| formula | space group | system | theory | remark | energy of substitution [eV] |
|---|---|---|---|---|---|
| CdZn3Se2Te2 | P3m1 | Al replacing Cd (Al(Cd)), 1 in every 4 substituted | WC | doubtful: it includes the strain energy of another functional's geometry | 0.19 |
| ordered GaP0.2Sb0.8 | I-4 | Si replacing Ga (Si(Ga)) (next to 4 Sb), 1 in every 20 substituted | PBEsol+D3(BJ) | doubtful: it includes the strain energy of another functional's geometry | 1.04 |
| ordered Sn0.25Ge0.75 | Cm | P replacing Ge (P(Ge)) (site 4 of 12), 1 in every 36 substituted | MS-B86bl | doubtful: it includes the strain energy of another functional's geometry | 0.61 |
| 2H-NbSe2 | P63/mmc | Ga substituting for Nb, 1 in 8 | HSE06 | doubtful: it includes the strain energy of another functional's geometry | 2.24 |